First-principles data

Task: estimate the r²SCAN result for Mo2Tc2C3 (P-6m2) (face: (0 0 1), rich: C).
Answer: (001) surface energy γ for the lowest-energy termination at the carbon-rich limit 3.24 J/m2 and Φ of the (001) surface (lowest-energy termination, C-rich limit) 4.35 eV